Simulation summary

## C4H6Ag2Mo4N6O13 (P-1)
r2SCAN+rVV10 results
formation energy: -1.0 eV/atom